First-principles data

r²SCAN run on Fe₄Ge (I4/m) finished: spontaneous magnetization = 1.97 T, Fermi-level spin polarization = -34 %
HSE run on AlCu₂InTe₄ (I-4) finished: calculated E_g^dir = 1.55 eV, calculated band-gap energy (incl. SOC) = 1.31 eV, calculated minimum vertical band gap in the presence of SOC = 1.31 eV
r2SCAN+rVV10 run on AgNa₂Sb (Cmcm) finished: electron density-of-states effective mass = 0.55 m_e, 300 K effective density of conduction-band states N_C = 1e+19 cm^-3, energy difference between the first and second conduction bands = 0.01 eV, effective mass of a hole (m*_h) = 0.54 m_e, density of states effective mass of holes = 0.57 m_e, effective density of states at the valence band edge at 300 K = 1.1e+19 cm^-3
r2SCAN+rVV10 run on CaI₄Sn (C2/m) finished: band gap pressure coefficient = -114 meV/GPa, calculated dE_g/d ln V = 1.60 eV, calculated slope of the minimum direct gap vs. ln(V/V_0) = 1.54 eV, bulk modulus = 14.1 GPa